Computed values

Q: What does HSE06 on r2SCAN geometries give for an O atom (bonded to 2 In, 1 Ga and 1 Zn at 1.85 to 2.36 Å) in a-InGaZnO₄ (cooling rate 270 K/ps) (defect-free, quenched sample 7) (remark: such values missed their lab check; a learned potential made the glass; the sign means little, as η is near 1)?
A: The electric quadrupole coupling constant C_Q of the O-17 nucleus is -2.57 MHz.